Within PBEsol, hexagonal MnFe6Ge6 [P6/mmm, hexagonal] (uniaxially strained by +2% along [11-20]) is found to have a calculated electronic band gap of 0.00 eV.
Within HSE06, tetragonal Ta2PdSb3 [P-4m2, tetragonal] is found to have a calculated electronic band gap of 0.00 eV.
rhombohedral FeIn2SnO6 [R-3, rhombohedral] (AFM, alternating (10-11) planes) was studied in HISS (remark: doubtful), where its calculated electronic band gap equals 1.16 eV.
Hf2Al [Cmcm] was studied in HSE06, where its calculated electronic band gap equals 0.00 eV.